Simulation summary

(010) Ni2AlP surface in P2_1/c, 10.9 Å slab | HISS (remark: doubtful: it includes the strain energy of another functional's geometry) | surface energy σ 1.67 J/m2